First-principles data

Calculations on LiSnAs (P3m1) with rev-vdW-DF2 yield an average volume per atom of 24.0 Å³/atom.
Calculations on TaNb3SbN3 (Cm, #8) with r²SCAN yield a min. optical phonon freq. at Γ (imag. as negative) of 82.12 cm^-1.
Calculations on Al6GaP3As4 (R3m) with SCAN+rVV10 yield a theoretical smallest direct gap of 1.935 eV.
Calculations on La3GeTe2 (P-3m1, #164) with AM05 yield a N(E) within ~0.2 eV of EF of 0.404 states/eV per atom.
With r²SCAN, we obtain for SrCaMgAsBi (Cmc21) (remark: without LO-TO splitting) a highest Γ-point phonon frequency of 264 cm^-1.
Calculations on Ti3Mn2Fe (P4/mmm, #123) ((001) biaxial strain, ε = +1.5%) with PET-OMat-S (machine-learned potential) yield a min. optical phonon freq. at Γ (imag. as negative) of 102.7 cm^-1.
Calculations on ScZrF6 (Fm-3m) with r²SCAN yield a min. optical phonon freq. at Γ (imag. as negative) of 52.04 cm^-1.
With MS-PBEl, we obtain for CsCuSe (Cmcm, #63) an average volume per atom of 43.9 Å³/atom.